TiN(100) (clean surface), inhibitor layer of trimethylamine (bound by NMe3 → C3H8N* + ½ H2), 1.78 nm² surface unit cell
functional: optB88-vdW//r2SCAN+rVV10
remark: r2SCAN+rVV10 missed its lab check on layers' densities and losses; its electronic state is in doubt; this layer may not form
stepwise reaction energy per added molecule for a coverage increase from 0 to 0.6 molecules/nm²: -0.37 eV
stepwise reaction energy per added molecule for a coverage increase from 0.6 to 1.1 molecules/nm²: -0.46 eV
stepwise reaction energy per added molecule for a coverage increase from 1.1 to 1.7 molecules/nm²: -0.49 eV
stepwise reaction energy per added molecule for a coverage increase from 1.7 to 2.2 molecules/nm²: -0.55 eV
stepwise reaction energy per added molecule for a coverage increase from 2.2 to 2.8 molecules/nm²: -0.39 eV
stepwise reaction energy per added molecule for a coverage increase from 2.8 to 3.4 molecules/nm²: 0.56 eV

MoNI$_2$(a) + H(a) → MoNI(a) + HI(a) step on a β-Mo$_2$N(001) slab with both Mo and N in the terminating layer
functional: optB88-vdW//rev-vdW-DF2
remark: the same calculation in rev-vdW-DF2 missed its lab check; only an estimate, as no saddle converged
activation energy relative to the separately adsorbed reactants: 1.91 eV

alpha-quartz SiO2 [P3221], As on O's site, net spin 1 μB at charge 0 and 0 μB at charge -1
functional: r2SCAN meta-GGA
remark: a lower state was found; such values missed their lab check
0 K emission peak width (FWHM) for capture of a CBM electron by the 0 charge state: 0.60 eV
emission bandwidth at 0 K for hole capture by a center of charge -1: 0.60 eV

non-crystalline SiOCN with 11 atom % H (represented by Si$_{40}$O$_{40}$N$_{18}$C$_{10}$H$_{14}$), one N2 molecule, most stable site in a single supercell, center 2.93 Å from the nearest unperturbed host atom, shortest guest–host distance d(N–H) = 2.34 Å, static
functional: r2SCAN+rVV10
remark: the glass is a bond-switching model; for the intact gas, which may also react with the glass
highest harmonic vibrational wavenumber of the guest in the rigid glass: 2500 cm^-1
guest harm. vib. freq. (2nd highest, glass fixed): 90 cm^-1
3rd largest harmonic wavenumber of the guest species with the host immobilized: 90 cm^-1
harmonic vibrational frequency of the guest's 4th highest mode with the glass atoms frozen: 70 cm^-1
harmonic vibrational frequency of the guest's 5th highest mode with the glass atoms frozen: 50 cm^-1

CdF2(111), reaction Cd* + F* + Al(CH3)3(g) → Cd(CH3)* + AlF(CH3)2(g) at a top Cd atom (originally bonded to 7 F), 1.50 nm² cell
functional: RPBE//r2SCAN+rVV10
remark: not checked against measurements; a state may be metastable
reaction energy of the ligand's uptake: -0.02 eV

gas-phase dissociation CuCl(thf) → CuCl + THF, thf: tetrahydrofuran
functional: ωB97M-V//ωB97X-D3(BJ)
remark: not checked against measurements
bond cleavage energy at 0 K: 1.39 eV

amorphous In-Ga-Zn oxide (In:Ga:Zn = 2:1:1), O atom (bonded to 2 In and 2 Zn at 1.95 to 2.17 Å), defect-free, quenched sample 6
functional: HSE06 on r2SCAN geometries
remark: such values missed their lab check; a learned potential made the glass
nuclear quadrupole coupling constant C_Q of ¹⁷O: -2.37 MHz

alpha-Al2O3 [R-3c], Mg on Al's site, charge 0, spin 1/2, about C1 symmetry, nucleus: Al with 6 O at 1.85 to 1.95 Å, 1.94 Å from the atom with the most spin
functional: PBEsol on HSE06 geometries
remark: the isotropic part lacks core polarization
isotropic ²⁷Al HFCC: -11.0 MHz
axial hyperfine coupling constant b of ²⁷Al with A∥ = a + 2b: 0.53 MHz

AlMe2Cl adsorbed on hydroxylated bixbyite Y2O3(111), with 3.1 bridging OH per nm², coverage 0.52 per nm², intact
functional: ωB97M-V//r2SCAN+rVV10
remark: not checked against measurements
ΔE$_{ads}$ relative to ½ [Al(CH3)2Cl]2(g): -2.73 eV

the gas-phase dissociative electron attachment e⁻ + SeCl(SMe) → Se(SMe) + Cl⁻
functional: PBE0-D3(BJ)//ωB97X-D3(BJ)
remark: not checked against measurements
reaction threshold energy from thermochemistry at 0 K: -1.13 eV

aqueous [Ru(C3H4N2)(H2O)5]²⁺, octahedral, singlet, ligand bound by 1 ring N, protonated at ring N; ligand, in any protonation state: pyrazole
functional: B3LYP-D4/C-PCM with no outer waters
r(Ru–N_ring): 2.029 Å
distance from Ru to the nearest coordinated water oxygen: 2.134 Å
d$_{max}$(Ru–OH2): 2.175 Å

bare Ru(0001) slab, reaction RuO4 → RuO3* + O* at a full inhibitor layer of 1,3-dimethylimidazol-2-ylidene (bound by IMe → C5H7N2* + ½ H2; 3.8 per nm²), surface cell area 1.57 nm², p = 10 Pa
functional: transition-state theory on optB88-vdW//r2SCAN+rVV10
remark: not checked against measurements; from a constrained structure, not a true saddle; its electronic state is in doubt; the adsorbed precursor is ionized, so this holds only at about one per cell; the inhibitors move aside, over an unknown barrier; the top may be a constrained point on the way into the layer; with estimated vibrations
log₁₀ of the net reaction rate per surface site (s⁻¹) at 150 °C, side reactions ignored: 2.0
log₁₀ of the net reaction rate per surface site (s⁻¹) at 250 °C, side reactions ignored: 1.2
log₁₀ of the net reaction rate per surface site (s⁻¹) at 350 °C, side reactions ignored: 0.8

methylated silica glass (SiCOH) with equal numbers of methyl groups and Si atoms (simulation cell Si$_{22}$C$_{22}$O$_{33}$H$_{66}$), reaction Si-CH3 + HCl → Si-Cl + CH4 of one molecule with one Si-CH3 bond, attack at the Si of one SiO2C2 unit, 1.85 Å bond picked for low saddle-point energy, leaving C attached to 3 H and 1 Si at 111°, 111° and 113° to this bond
functional: PBE0-D3(BJ) on r2SCAN+rVV10 geometries
remark: the same calculation in r2SCAN+rVV10 missed its lab check on reaction energies; the glass is a bond-switching model
reaction energy (relative to the gas-phase molecule and pristine glass, by-product in the gas phase, negative if exothermic): -1.11 eV

fluorite-type CoSi$_2$, C substitutional on Si ($\mathrm{C_{Si}}$)
functional: DFT (PBEsol)
remark: not checked against measurements
defect relaxation volume: -6.6 Å^3
slope of the defect formation energy versus biaxial strain in the (001) plane (tensile positive): 63 meV/%
formation energy change per unit tensile strain under [100] uniaxial stress: 19 meV/%

free-standing (011) slab of polar orthorhombic (Pca21) ZrO$_2$ with 12 cation layers, polar c axis, 38 Å² surface cell with 3 H$_2$O adsorbed per face and 1 H⁺ moved from the P+ face to the P− face
functional: r2SCAN+rVV10
remark: not checked against measurements
cation layer 1–2 spacing (numbering from the +P face): 1.671 Å
cation layer 2–3 spacing (numbering from the +P face): 1.849 Å
cation layer 3–4 spacing (numbering from the +P face): 1.775 Å
cation layer 4–5 spacing (numbering from the +P face): 1.800 Å
cation layer 5–6 spacing (numbering from the +P face): 1.788 Å
cation layer 6–7 spacing (numbering from the +P face): 1.796 Å

an isolated pair of neutral B and Te atoms, lowest electronic state found, spin-unrestricted
functional: scalar-relativistic r2SCAN
number of spin-up minus spin-down electrons with the atoms 1.6 Å apart: 1
number of spin-up minus spin-down electrons with the atoms 1.8 Å apart: 1

gas-phase dissociative ionization e⁻ + Cu(nacnac)(PH3) → Cu(nacnac) + PH3⁺ + 2 e⁻, nacnac: N,N'-dimethyl-2,4-pentanediiminato
functional: B2GP-PLYP-D3(BJ)//ωB97X-D3(BJ)
remark: not checked against measurements
reaction threshold energy from thermochemistry at 0 K: 10.90 eV

Hf(NEtMe)4 adsorbed on Ge(100)-(2×1), with one H on each dimer atom, coverage 0.39 × 10¹⁴ cm⁻², molecular state
functional: HSE06-D3//r2SCAN+rVV10
remark: not checked against measurements
adsorption energy E$_{ads}$ (negative = exothermic): -0.95 eV

amorphous oxide with a metal composition of In:Ga:Zn = 5:1:3, O atom (bonded to 3 In and 1 Ga at 1.92 to 2.41 Å), defect-free quenched configuration #3
functional: r2SCAN with semicore states
remark: such values missed their lab check; a learned potential made the glass
nuclear quadrupole coupling constant C_Q of ¹⁷O: -2.06 MHz

gas-phase reaction [Mg(Me-amd)2]2 → 2 Mg(Me-amd)2, Me-amd: N,N'-dimethylacetamidinato
functional: PBE0-D3(BJ)
remark: not checked against measurements
ΔH$_{diss}$(298 K): 131.3 kJ mol⁻¹
entropy of reaction at 298 K and 1 bar: 212 J/(mol K)

interstitially incorporated H close to where an amorphous HfO$_2$ film meets a single layer of WSe$_2$, 0.3 Å into the monolayer WSe2 from interface 1, bonded to 1 O at charge +1, bonded to 1 Hf at charge -1
functional: HSE06+D3(BJ)
remark: one site in one model; shallow levels aren't counted; its depth differs with its charge
equilibrium charge state at E$_F$ = E$_{VBM}$ of monolayer WSe$_2$: 1 e
equilibrium charge state (E$_F$ at the 1L-WSe$_2$ CBM): -1 e

hexagonal VSi$_2$ [P6$_2$22, hexagonal], Cl interstitial defect ($\mathrm{Cl_{i}}$)
functional: DFT (PBEsol)
remark: not checked against measurements
formation energy relative to the most stable Cl site in the extreme V-rich limit, where a native defect has zero formation energy: 5.01 eV
formation energy relative to the most stable Cl site in the extreme Si-rich limit, where a native defect has zero formation energy: 4.35 eV
E$_f$ − E$_f$,min for Cl sites at mid-range chemical potentials: 4.13 eV

monoclinic ordered Sc$_{0.125}$Al$_{0.875}$N [Cm, monoclinic], Ni interstitial defect ($\mathrm{Ni_{i}}$), ordered compound, μ$_i$ set to the pure elements
functional: rev-vdW-DF2 with HSE06 band edges
remark: a lower state may be missing; not checked against measurements
formation energy ΔE$_f$ with the Fermi level at the center of the bandgap: 4.28 eV
defect charge state q (E$_F$ at midgap): 0.00 e

wurtzite AlN:La with 16.7% cation substitution and La columns running along the c axis, variable-cell relaxation to zero stress, Al$_{40}$La$_8$N$_{48}$ supercell
functional: DFT (PBEsol)
remark: not checked against measurements
cell length a: 3.247 Å
lattice parameter c: 5.185 Å